Simulation summary

With GW (G₀W₀@HSE06), we obtain for Ca3PCl3 [Pm-3m] a computed electronic band gap of 4.05 eV.